an O vacancy with added N near the interface of Al2O3 on Al0.25Ga0.75N(0001), 0.8 Å into the amorphous Al2O3 from interface 1, the Ga face, (0001), of Al0.25Ga0.75N against Al2O3 by HISS (remark: one site in one model; a nearby site is lower; a lower state of another sort isn't counted; a lower structure may be missing; not checked against measurements) → reaction energy ΔE of passivation by atom exchange with N₂ molecules, for a Fermi level in the middle of the Al₀.₂₅Ga₀.₇₅N band gap (ΔE < 0 if exothermic) 0.63 eV, ΔE_r of passivation by NH₃ releasing 3/2 H₂ (ΔE_r < 0 exothermic), E_F = midgap of Al₀.₂₅Ga₀.₇₅N 1.86 eV
N-decorated O vacancy near the interface of amorphous HfO₂ on amorphous InGa₃Zn₂O₈, 5.8 Å into the amorphous HfO2 from interface 1 by r2SCAN meta-GGA (remark: one site in one model; a lower structure may be missing; includes a wider rearrangement of the stack; not checked against measurements) → passivation energy with respect to molecular N₂ for E_F at midgap of amorphous InGa₃Zn₂O₈ (exothermic < 0) 1.37 eV, passivation reaction energy with NH₃ as source and 3/2 H₂ as by-product, E_F at mid-gap of amorphous InGa₃Zn₂O₈ (negative if exothermic) 2.36 eV